Simulation summary

compound  space group  functional  volume [Å³/atom]
CdCaC2O6  R-3  MACE-MPA-0 (machine-learned potential)  12.4